Calculated properties

zinc-blende InAs, neutral arsenic antisite on the indium site (As_In), 32-atom cell, In-rich
functional: PBEsol
defect formation enthalpy ΔHf: 2.08 eV

orthorhombic SnK2O3 [Pnma, no. 62]
functional: r2SCAN
harmonic mean of the directional hole effective masses: 3.453 mₑ

cubic Zn2RuLi [Fm-3m, no. 225], neutral vacant zinc site (Va_Zn), 32-atom cell, from the pure elements
functional: LDA
remark: doubtful: it includes the strain energy of another functional's geometry
defect formation enthalpy ΔHf: 2.51 eV

(11-20) rhombohedral AlInPSb surface [R3m, no. 160], 4.3 Å film
functional: r2SCAN
CBM depth below vacuum: 3.60 eV